Calculated properties

Li2TaNbO6 (C2, monoclinic) | DFT-PBEsol (remark: doubtful) | hole mass (harmonic mean over directions): 1.435 m_e
BaSrCd4P4 (C2/m, monoclinic) | DFT-PBE | hole mass (harmonic mean over directions): 0.176 m_e
Sb4SeS3I4 (Pm, monoclinic) | DFT-r2SCAN | hole mass (harmonic mean over directions): 0.806 m_e
Na8SnGeO6 (P1, triclinic) | DFT-PBEsol | hole mass (harmonic mean over directions): 1.956 m_e | energy of mixing from Na4SnO3 and Na4GeO3 in the P1 structure: 1.557 meV/atom